magnesium indium nitride (MgIn<sub>4</sub>N<sub>5</sub>) in I-4, (321) facet | r2SCAN+rVV10 | surface energy per unit area 1.87 J/m²
Ta<sub>2</sub>NbRe<sub>2</sub> intermetallic in I4/mmm, (001) facet | r²SCAN | surface energy per unit area 3.56 J/m²
MgAuGa in P4/nmm, (100) surface | r²SCAN | surface energy per unit area 0.71 J/m²
Li<sub>2</sub>ZnAl<sub>2</sub>(CN<sub>2</sub>)<sub>5</sub>(501) in C222 | r²SCAN | surface energy per unit area 1.07 J/m²
Y<sub>3</sub>AlPo<sub>6</sub>(021) in Cmc2<sub>1</sub> | r²SCAN | surface energy per unit area 0.34 J/m²
Na2LiMg2In3 in P-4m2, (112) surface | r²SCAN | surface energy per unit area 0.47 J/m²
Sm<sub>2</sub>Au<sub>9</sub>Al<sub>3</sub> intermetallic in C2/c, (10-1) facet | r²SCAN | surface energy per unit area 1.14 J/m²
titanium gallium carbide (Ti<sub>4</sub>GaC<sub>3</sub>) in P6<sub>3</sub>/mmc, (10-10) facet | r²SCAN | surface energy per unit area 2.12 J/m²
Ca3Sc4O8 in C2/m, (312) surface | r²SCAN | surface energy per unit area 1.00 J/m²
LaAcO<sub>2</sub>Te(001) in I4mm | r2SCAN+rVV10 | surface energy per unit area 0.90 J/m²
barium yttrium beryllium arsenide (BaY<sub>2</sub>Be<sub>2</sub>As<sub>4</sub>) in R-3m, (10-17) facet | r2SCAN+rVV10 | surface energy per unit area 0.63 J/m²
cesium zinc indium arsenide (CsZnInAs<sub>2</sub>) in P4<sub>2</sub>/mmc, (001) facet | r2SCAN+rVV10 | surface energy per unit area 0.37 J/m²
lithium nickel palladium antimonide (LiNiPdSb) in P4/nmm, (100) facet, no spin | r²SCAN | surface energy per unit area 0.87 J/m²
LaRu<sub>2</sub>Sn<sub>2</sub> intermetallic in P4/nmm, (103) facet | r²SCAN | surface energy per unit area 1.21 J/m²
BPH<sub>6</sub>(201) in Pmn2<sub>1</sub> | r2SCAN+rVV10 | surface energy per unit area 0.22 J/m²
(1 0 0)-oriented BaGa3AlThN6 surface in P1, No. 1 | r²SCAN | surface energy per unit area 1.15 J/m²